compound  space group  case  functional  remark  result
amorphous InGaZnO4  -  O atom (bonded to 1 In, 1 Ga and 1 Zn; 3.83 Å from the defect) at an O vacancy (charge +2; the missing O was bonded to 2 Ga and 1 Zn; nearest metals Ga at 2.3 Å, Zn at 2.4 Å, Ga at 2.4 Å, Ga at 3.1 Å and In at 3.5 Å)  DFT-r2SCAN  not checked against measurements; a learned potential made the glass; without the cell's charged background, about 0.2 eV higher per unit of positive charge; with the core hole its sign may differ  ΔE_B(O 1s, initial state) with respect to the pristine-film O average 0.11 eV; change in the atom's initial-state O 1s binding energy on introducing the defect 0.29 eV
surface reaction CH3C(CH2)CHC(CH3)CH2O_ads → CH3C(CH)CHC(CH3)CH2O_ads + H_ads on single-crystal Ru(0001)  -  -  harmonic transition-state theory on rev-vdW-DF2  this method missed its lab check on barriers  log₁₀ of the forward rate constant k_f (s⁻¹) at 200 °C 10.5; log₁₀ of the forward rate constant k_f (s⁻¹) at 300 °C 11.0; log₁₀ of the forward rate constant k_f (s⁻¹) at 400 °C 11.4; log10 of the reverse rate constant in s⁻¹ at 300 °C, per site at unit coverages 5.4
the reaction hfac* + O* → CF3C(O)CC(CF3)O* + OH* on Cu(111)  -  hfac: hexafluoroacetylacetonate  RPBE//rev-vdW-DF2  not checked against measurements  reaction energy E_rxn, non-interacting separate adsorbates 0.05 eV
amorphous In-Ga-Zn oxide (In:Ga:Zn = 3:1:1)  -  O atom (bonded to 3 In and 1 Zn; to 4 In without the defect; 3.69 Å from the defect) at interstitial H (charge -1; as a hydroxyl; nearest metals In at 2.7 Å, In at 2.8 Å, In at 2.9 Å, Ga at 2.9 Å and Zn at 3.1 Å)  HSE06 on r2SCAN geometries  such values missed their lab check; a learned potential made the glass; it may ionize in a larger cell; metals trap two of the electrons, and in HSE06 such forms are almost never as stable as charge +1; includes a lasting rearrangement of the glass  ¹⁷O C_Q -2.22 MHz
3-atom W nucleus on a Ti(0001) substrate  -  lowest form found, unreacted with the surface  DFT-PBEsol  the same calculation in r2SCAN+rVV10 missed its lab check; rests on an intact structure that is metastable against reacting with the surface; the program warned about an electronic state; the slab's magnetism may be an artefact  E/atom above the bulk metal 1.57 eV; average energy per atom needed to remove all atoms of the cluster from the surface to vacuum as free atoms 7.58 eV
Si  -  Co_{Si}, net spin 1 μB at charge 0 and 2 μB at charge -1  HISS  may be a broken-symmetry spin state  ΔQ (0/-1) 1.27 amu^½ Å; largest atomic displacement between the 0 and -1 charge states 0.07 Å
oxygen vacancy near the a-Al2O3/a-InGaZnO4 interface  -  0.7 Å into the amorphous InGaZnO4 from interface 2, at a site bonded to 1 Al + 1 Ga + 1 In  DFT-HSE06  one site in one model; one charge is only metastable; the glass itself may hold the carrier; not converged with the cell's size; a lower structure may be missing; this method missed its lab check  (+2/0) charge transition level above the VBM of amorphous InGaZnO4 3.01 eV; CTL (+2/0) depth below the a-InGaZnO4 CBM -0.39 eV; (+2/0) charge transition level above the VBM of amorphous Al2O3 2.89 eV; CTL (+2/0) depth below the a-Al2O3 CBM 2.55 eV
gaseous MoCp(CO)  -  name: carbonyl(cyclopentadienyl)molybdenum  binary-encounter-Bethe (BEB) theory on Hartree-Fock orbitals with an ωB97M-V threshold  not checked against measurements; Hartree-Fock's electronic state may differ from DFT's; a ground state's spin is unsure  σ_ion (total, electron impact, 50 eV) 18.3 Å²; σ_ion (total, electron impact, 70 eV) 19.3 Å²; σ_ion (total, electron impact, 100 eV) 18.9 Å²; σ_ion (total, electron impact, 200 eV) 15.1 Å²; σ_ion (total, electron impact, 500 eV) 8.93 Å²; σ_ion (total, electron impact, 1000 eV) 5.44 Å²
the reaction TiF4* + AlI2* → AlFI2* + TiF3* on Al-terminated Al3Ti(110)  -  -  RPBE//rev-vdW-DF2  this method puts whole depositions too far uphill  reaction energy E_rxn, non-interacting separate adsorbates 0.46 eV
the gas-phase dissociative ionization e⁻ + SiFClBrI → SiFBrI⁺ + Cl + 2 e⁻  -  -  CCSD(T)//ωB97X-D3(BJ)  not checked against measurements  thermochemical onset at 0 K 12.29 eV
initially bare W(110), then modified (added O: 1.2 per nm²)  -  recoil ejection of O from the surface, kick along the outward normal to the O atom, which has 3 O-W bonds to the surface and is outermost, 0.85 nm² cell at 0 K, one trajectory after a recoil of 7.635 eV  r2SCAN molecular dynamics  -  pull-back force on O at 5.82 fs 5.02 eV/Å; pull-back force on O at 12.95 fs 4.94 eV/Å; pull-back force on O at 23.22 fs 1.88 eV/Å; pull-back force on O at 34.91 fs 1.03 eV/Å; pull-back force on O at 52.47 fs 0.42 eV/Å
Pd2Si  P-62m, #189  O_{i} diffusion, in the slowest direction, within the (001) plane  PBEsol + harmonic transition-state theory on rescaled r2SCAN geometries and vibrations  not checked against measurements; one saddle of the network is mostly a move of host atoms, with an assumed prefactor; reaching this path from the most stable site may cost more  log10 diffusivity (m²/s, T = 100 °C) -27.4; log10 diffusivity (m²/s, T = 400 °C) -18.4; log10 diffusivity (m²/s, T = 800 °C) -14.4; apparent activation energy of the diffusion coefficient at 400 °C 1.47 eV; log₁₀ of the diffusivity prefactor in m²/s at 400 °C -7.4